compound  symmetry  functional  result
Al$_2$Sr$_3$O$_5$Cl$_2$  No. 19  r2SCAN  mean net atomic charge of Sr from Bader analysis 1.63 e; mean net atomic charge of Al from Bader analysis 2.56 e; mean net atomic charge of O from Bader analysis -1.67 e; mean net atomic charge of Cl from Bader analysis -0.84 e
Al$_3$GaCu$_6$  No. 11  r2SCAN  mean net atomic charge of Cu from Bader analysis -0.69 e; mean net atomic charge of Ga from Bader analysis 0.02 e; mean net atomic charge of Al from Bader analysis 1.37 e
CaFeIrSi2  I-4m2  r2SCAN  mean net atomic charge of Ca from Bader analysis 1.39 e; mean net atomic charge of Fe from Bader analysis 0.12 e; mean net atomic charge of Ir from Bader analysis -1.95 e; mean net atomic charge of Si from Bader analysis 0.22 e
ZnW$_4$V$_5$  No. 123  r2SCAN  mean net atomic charge of V from Bader analysis 0.75 e; mean net atomic charge of W from Bader analysis -0.77 e; mean net atomic charge of Zn from Bader analysis -0.69 e
C$_9$H$_{10}$Br$_2$N$_2$O$_3$  No. 2  r²SCAN+rVV10  mean net atomic charge of C from Bader analysis 0.51 e; mean net atomic charge of H from Bader analysis 0.17 e; mean net atomic charge of O from Bader analysis -1.25 e; mean net atomic charge of N from Bader analysis -1.29 e; mean net atomic charge of Br from Bader analysis 0.00 e
Pb2Cu3O2(NO3)2(SeO3)2  Cmc21  r²SCAN+U+rVV10  mean net atomic charge of Pb from Bader analysis 1.52 e; mean net atomic charge of Cu from Bader analysis 1.17 e; mean net atomic charge of N from Bader analysis 0.88 e; mean net atomic charge of Se from Bader analysis 2.13 e; mean net atomic charge of O from Bader analysis -0.90 e
Y4Mg3Mn2  P2/m  r2SCAN  mean net atomic charge of Y from Bader analysis 1.07 e; mean net atomic charge of Mg from Bader analysis -0.09 e; mean net atomic charge of Mn from Bader analysis -2.01 e
BaPa4O10  I4/mmm  r2SCAN  mean net atomic charge of Ba from Bader analysis 1.54 e; mean net atomic charge of Pa from Bader analysis 2.85 e; mean net atomic charge of O from Bader analysis -1.29 e
C$_{18}$H$_{22}$CuN$_4$O$_6$  No. 2  r²SCAN+rVV10  mean net atomic charge of N from Bader analysis -1.35 e; mean net atomic charge of H from Bader analysis 0.12 e; mean net atomic charge of Cu from Bader analysis 1.14 e; mean net atomic charge of C from Bader analysis 0.51 e; mean net atomic charge of O from Bader analysis -1.25 e
ZrAgNaCl$_6$  No. 163  r²SCAN+rVV10  mean net atomic charge of Na from Bader analysis 0.89 e; mean net atomic charge of Ag from Bader analysis 0.64 e; mean net atomic charge of Zr from Bader analysis 2.47 e; mean net atomic charge of Cl from Bader analysis -0.67 e
Bi$_3$Sn$_2$Ba$_3$  No. 12  r²SCAN+rVV10  mean net atomic charge of Ba from Bader analysis 1.24 e; mean net atomic charge of Sn from Bader analysis -0.49 e; mean net atomic charge of Bi from Bader analysis -0.92 e
InSrAs  No. 156  r²SCAN+rVV10  mean net atomic charge of Sr from Bader analysis 1.38 e; mean net atomic charge of In from Bader analysis -0.02 e; mean net atomic charge of As from Bader analysis -1.37 e
NbCl$_5$  No. 14  r²SCAN+rVV10  mean net atomic charge of Nb from Bader analysis 2.42 e; mean net atomic charge of Cl from Bader analysis -0.48 e
Ga$_3$NiY  No. 62  r2SCAN  mean net atomic charge of Y from Bader analysis 1.58 e; mean net atomic charge of Ni from Bader analysis -0.73 e; mean net atomic charge of Ga from Bader analysis -0.28 e
PdSc$_3$  No. 63  r2SCAN  mean net atomic charge of Sc from Bader analysis 0.91 e; mean net atomic charge of Pd from Bader analysis -2.73 e
KCs$_5$I$_6$  No. 12  r²SCAN+rVV10  mean net atomic charge of Cs from Bader analysis 0.81 e; mean net atomic charge of K from Bader analysis 0.85 e; mean net atomic charge of I from Bader analysis -0.82 e
C$_{15}$H$_{18}$O$_3$S  No. 4  r²SCAN+rVV10  mean net atomic charge of C from Bader analysis 0.03 e; mean net atomic charge of H from Bader analysis 0.05 e; mean net atomic charge of O from Bader analysis -1.32 e; mean net atomic charge of S from Bader analysis 2.62 e
EuP6N12H4  No. 42  r2SCAN  mean net atomic charge of Eu from Bader analysis 1.63 e; mean net atomic charge of P from Bader analysis 3.66 e; mean net atomic charge of N from Bader analysis -2.12 e; mean net atomic charge of H from Bader analysis 0.45 e
BeRbCl$_3$  No. 12  r²SCAN+rVV10  mean net atomic charge of Rb from Bader analysis 0.88 e; mean net atomic charge of Be from Bader analysis 1.72 e; mean net atomic charge of Cl from Bader analysis -0.87 e
C$_{18}$H$_{11}$ClN$_3$O$_4$Re  No. 2  r²SCAN+rVV10  mean net atomic charge of Re from Bader analysis 1.52 e; mean net atomic charge of C from Bader analysis 0.35 e; mean net atomic charge of O from Bader analysis -1.20 e; mean net atomic charge of N from Bader analysis -1.31 e; mean net atomic charge of H from Bader analysis 0.14 e; mean net atomic charge of Cl from Bader analysis -0.67 e
NiCoAs$_2$  No. 164  r2SCAN  mean net atomic charge of Co from Bader analysis 0.17 e; mean net atomic charge of Ni from Bader analysis 0.15 e; mean net atomic charge of As from Bader analysis -0.16 e
FeWB  No. 189  r2SCAN  mean net atomic charge of W from Bader analysis 0.88 e; mean net atomic charge of Fe from Bader analysis 0.12 e; mean net atomic charge of B from Bader analysis -1.00 e
Ca2BiSbO6  R3  r2SCAN  mean net atomic charge of Ca from Bader analysis 1.60 e; mean net atomic charge of Bi from Bader analysis 1.94 e; mean net atomic charge of Sb from Bader analysis 3.00 e; mean net atomic charge of O from Bader analysis -1.36 e
NbScYb$_2$O$_6$  No. 225  r2SCAN  mean net atomic charge of Yb from Bader analysis 1.71 e; mean net atomic charge of Sc from Bader analysis 2.07 e; mean net atomic charge of Nb from Bader analysis 2.82 e; mean net atomic charge of O from Bader analysis -1.39 e
MgBiNaBr$_6$  No. 163  r²SCAN+rVV10  mean net atomic charge of Na from Bader analysis 0.88 e; mean net atomic charge of Bi from Bader analysis 1.54 e; mean net atomic charge of Mg from Bader analysis 1.72 e; mean net atomic charge of Br from Bader analysis -0.69 e
FeTi5N6  C2/m  r2SCAN  mean net atomic charge of Fe from Bader analysis 1.27 e; mean net atomic charge of Ti from Bader analysis 1.89 e; mean net atomic charge of N from Bader analysis -1.78 e
C$_2$H$_4$CuN$_8$O$_2$  No. 2  r²SCAN+rVV10  mean net atomic charge of Cu from Bader analysis 1.25 e; mean net atomic charge of C from Bader analysis 1.08 e; mean net atomic charge of O from Bader analysis -1.24 e; mean net atomic charge of N from Bader analysis -0.44 e; mean net atomic charge of H from Bader analysis 0.64 e
Ta$_2$Se$_2$S  No. 11  r2SCAN  mean net atomic charge of Ta from Bader analysis 1.48 e; mean net atomic charge of Se from Bader analysis -0.93 e; mean net atomic charge of S from Bader analysis -1.09 e
C$_2$H$_6$ClNO$_4$S$_2$  No. 14  r²SCAN+rVV10  mean net atomic charge of C from Bader analysis -0.20 e; mean net atomic charge of H from Bader analysis 0.13 e; mean net atomic charge of O from Bader analysis -1.36 e; mean net atomic charge of N from Bader analysis -1.05 e; mean net atomic charge of S from Bader analysis 2.99 e; mean net atomic charge of Cl from Bader analysis 0.14 e
C$_{18}$H$_{10}$Br$_2$N$_2$O$_2$S  No. 15  r²SCAN+rVV10  mean net atomic charge of C from Bader analysis 0.10 e; mean net atomic charge of H from Bader analysis 0.09 e; mean net atomic charge of O from Bader analysis -1.37 e; mean net atomic charge of N from Bader analysis -1.26 e; mean net atomic charge of S from Bader analysis 2.66 e; mean net atomic charge of Br from Bader analysis -0.06 e
Y2MgRu5B2  P4/mbm  r2SCAN  mean net atomic charge of Y from Bader analysis 1.62 e; mean net atomic charge of Mg from Bader analysis 1.54 e; mean net atomic charge of Ru from Bader analysis -0.82 e; mean net atomic charge of B from Bader analysis -0.35 e
Li2PtSi3  P63/mmc  r2SCAN  mean net atomic charge of Li from Bader analysis 0.88 e; mean net atomic charge of Pt from Bader analysis -1.82 e; mean net atomic charge of Si from Bader analysis 0.02 e